At the PBEsol level, LaSiZn (No. 187) shows a rigidity modulus of 62 GPa and a Young's modulus of 148 GPa. At the r2SCAN level, O6Sn3W (No. 11) shows a rigidity modulus of 11 GPa and a Young's modulus of 30 GPa. At the r2SCAN+U level, IrV(BO3)2 (R-3) shows a rigidity modulus of 101 GPa and a Young's modulus of 263 GPa. At the r2SCAN level, Ba3H6ORu (No. 127) shows a rigidity modulus of 31 GPa and a Young's modulus of 79 GPa. According to r2SCAN, Cd12In12Na5 (No. 217) has a rigidity modulus of 15 GPa and a Young's modulus of 41 GPa. According to r2SCAN+rVV10, Cl5ErRb2 (No. 62) has a rigidity modulus of 10 GPa and a Young's modulus of 27 GPa. According to r2SCAN+rVV10, Cs4Pd (I4/mmm) has a rigidity modulus of 2 GPa and a Young's modulus of 4 GPa. At the r2SCAN level, Ag2CdGeS4 (No. 31) shows a rigidity modulus of 16 GPa and a Young's modulus of 43 GPa. According to r2SCAN, ordered Hf0.5Ti0.5C (No. 166) has a rigidity modulus of 189 GPa and a Young's modulus of 453 GPa. According to r2SCAN, MgZn4O5 (I-4) has a rigidity modulus of 43 GPa and a Young's modulus of 117 GPa. According to r2SCAN, CoMn5S4 (No. 6) has a rigidity modulus of 33 GPa and a Young's modulus of 87 GPa. At the PBEsol level, Al5GaMgSc (No. 123) shows a rigidity modulus of 46 GPa and a Young's modulus of 115 GPa. According to PBEsol, BiNd2O2 (No. 139) has a rigidity modulus of 34 GPa and a Young's modulus of 88 GPa. At the r2SCAN level, Ge4La3N11Ti2 (No. 100) shows a rigidity modulus of 58 GPa and a Young's modulus of 148 GPa. According to PBEsol, HfTiMoC3 (R-3m) has a rigidity modulus of 182 GPa and a Young's modulus of 451 GPa. At the r2SCAN level, HfO8Pt2Zn2 (No. 58) shows a rigidity modulus of 60 GPa and a Young's modulus of 163 GPa. According to r2SCAN, perovskite LaNiO3 (No. 167) has a rigidity modulus of 80 GPa and a Young's modulus of 209 GPa. At the r2SCAN level, ordered K2BaYSe3I0.5Br0.5 (No. 6) shows a rigidity modulus of 18 GPa and a Young's modulus of 43 GPa. According to r2SCAN+rVV10, AsSn2 (No. 164) has a rigidity modulus of 22 GPa and a Young's modulus of 59 GPa. According to r2SCAN, demicheleite-(I) (bismuth sulfoiodide) has a rigidity modulus of 8 GPa and a Young's modulus of 20 GPa. At the r2SCAN+U level, Na3Li2Cu3Ti4O12 (P-62m) shows a rigidity modulus of 53 GPa and a Young's modulus of 137 GPa. According to PBEsol, CCdTi2 MAX phase has a rigidity modulus of 65 GPa and a Young's modulus of 166 GPa. According to r2SCAN, ScPd5As (P4/mmm) has a rigidity modulus of 61 GPa and a Young's modulus of 163 GPa. At the r2SCAN level, CoO2 (Pa-3) shows a rigidity modulus of 183 GPa and a Young's modulus of 456 GPa. According to r2SCAN, Al6Ga6MgSm4 (No. 229) has a rigidity modulus of 43 GPa and a Young's modulus of 108 GPa. According to r2SCAN+rVV10, ordered Mg0.2Hg0.8S (No. 119) has a rigidity modulus of 14 GPa and a Young's modulus of 40 GPa. According to r2SCAN, N2SnZr (No. 160) has a rigidity modulus of 27 GPa and a Young's modulus of 68 GPa. According to PBEsol, GaRbSi7Te12 (No. 1) has a rigidity modulus of 3 GPa and a Young's modulus of 8 GPa. According to r2SCAN, C3Ca2MgP2 (No. 164) has a rigidity modulus of 47 GPa and a Young's modulus of 117 GPa. At the r2SCAN+rVV10 level, CuRbS3Te (No. 61) shows a rigidity modulus of 16 GPa and a Young's modulus of 39 GPa. According to r2SCAN, Po2Ru (No. 205) has a rigidity modulus of 65 GPa and a Young's modulus of 160 GPa. At the r2SCAN level, Hf5N2Zr2 (No. 12) shows a rigidity modulus of 60 GPa and a Young's modulus of 159 GPa.